First-principles data

| Compound | Space group | System | Method | Volume [Å³ per atom] |
|---|---|---|---|---|
| Al1 As3 Ga2 | I4̄m2 | under biaxial strain of +2.4% in the (001) plane | r2SCAN meta-GGA | 23.4 |
| Mg2C | Fm-3m | - | r2SCAN meta-GGA | 13.2 |